Calculated properties

crystal	space group	system	functional	unit-cell parameter a [Å]	lattice parameter b [Å]	c-axis lattice parameter [Å]	average distance from the dopant atom to the nearest neighboring atom [Å]	change in cell volume per atom [%]
In2CrTeO8	No. 65	point defect Br_O (next to 1 Cr), 1 in 16	r2SCAN	6.829	6.888	6.316	2.322	5.498